Computed values

trigonal Ir$_{2}$CaO$_{6}$(10$\bar{1}$2) (P$\bar{3}$1m, no. 162) by r²SCAN (remark: perhaps lowered by a distortion) => E$_{surf}$ 0.91 J/m²
orthorhombic W$_{3}$O$_{8}$ (Cmmm, no. 65) by r²SCAN => formation energy from the elements -2.23 eV per atom; vs experiment: W3O8 (phase not stated): formation enthalpy = -2232.2 kJ/mol (298 K)
orthorhombic Y$_{2}$CaO$_{4}$ (Pnma, no. 62), carriers: both by HSE06 with spin-orbit coupling where it matters, at 300 K => electron density-of-states effective mass (HSE06) 0.92 m_0, valence-band DOS effective mass m$_{d}$* from HSE06 3.51 m_0
orthorhombic Tl$_{2}$PdSr(130) (Cmcm, no. 63) by r²SCAN => E$_{surf}$ 0.59 J/m²
orthorhombic RhNbTe$_{5}$(010) (Cmcm, no. 63) by r²SCAN+rVV10 => E$_{surf}$ 0.21 J/m²
cubic barium zirconate (Pm$\bar{3}$m, no. 221), Mg interstitial by a hydrogen-like model (on r²SCAN's band mass) (remark: a hydrogen-like estimate) => donor level below the CBM 0.00 eV, ionization energy of the deepest defect level, measured from the nearer band edge 0.01 eV
rhombohedral Ni$_{3}$Si$_{4}$ (R$\bar{3}$m, no. 166) by r²SCAN => calculated band gap 0.00 eV
orthorhombic Ho5PdSb2 (#62) by r²SCAN+rVV10 (remark: 4f levels left out) => calculated band gap 0.00 eV
AgHgSbSe2 (P21/m) by r²SCAN+rVV10 => formation energy from the elements -0.07 eV per atom
tetragonal InCoSc$_{2}$ (P4/mmm, no. 123) by r²SCAN => shear modulus G 53 GPa, Young's modulus of elasticity 131 GPa
monoclinic FeCr$_{4}$Sn$_{3}$P$_{8}$O$_{32}$ (Cm, no. 8) by r²SCAN+U => formation energy from the elements -2.28 eV per atom
monoclinic AsSe$_{2}$ (C2/m, no. 12) by r²SCAN+D4 => energy barrier for interlayer sliding 2.57 meV/Å², interlayer slip barrier (harder-to-shear interface if there are two) 2.57 meV/Å²